r²SCAN run on YZrGa3 (Cmmm) finished: magnetic moment = 0.0 μB/atom
HSEsol run on Ba16Zr3Ti12RuO48 (P1) (remark: the magnetic order is undecided) finished: magnetic moment = 0.0 μB/atom
r2SCAN+rVV10 run on rhombohedral Tl2MoI6 (R-3) finished: magnetic moment = 0.2 μB/atom
HSE06 run on orthorhombic Li2SiO3 (Cmc2_1) finished: magnetic moment = 0.0 μB/atom
r2SCAN+rVV10 run on Cu6MnWSe8 (P-4m2) finished: magnetic moment = 0.2 μB/atom
PBEsol run on rock-salt ThN (Fm-3m) finished: magnetic moment = 0.0 μB/atom
r2SCAN+rVV10 run on monoclinic Na6Ca3U2O12 (C2) finished: magnetic moment = 0.0 μB/atom
r2SCAN0 run on SiO2 (Pm-3m) finished: magnetic moment = 0.0 μB/atom
r²SCAN run on Hf2Ni7 (C2/m) finished: magnetic moment = 0.0 μB/atom
r²SCAN run on cubic Mg3ZnN (Pm-3m) finished: magnetic moment = 0.0 μB/atom
r²SCAN run on rhombohedral Ti5C3Se2 (R-3m) finished: magnetic moment = 0.0 μB/atom
r2SCAN+rVV10 run on rhombohedral Tl2HfBr6 (R-3) finished: magnetic moment = 0.0 μB/atom
r²SCAN run on hollandite-type KAlTi3O8 (Cm) finished: magnetic moment = 0.0 μB/atom
r2SCANh run on monoclinic Zr6ON5 (C2/m) finished: magnetic moment = 0.0 μB/atom
r²SCAN run on trigonal Li3Mg4Al2 (P-3m1) finished: magnetic moment = 0.0 μB/atom
r²SCAN run on DySe (Fm-3m) (remark: 4f moments left out) finished: magnetic moment = 0.0 μB/atom